Computed values

PET-OMat-S (machine-learned potential) gives covellite cupric sulfide a formation enthalpy of -0.2 eV/atom. In experiments on it, the formation enthalpy is -50.6 kJ/mol (covellite, 298 K).
r2SCAN+D4 gives the (11-20) facet of Cd2PCl in R3m, No. 160 (6.5 Å slab) an IP of 5.6 eV.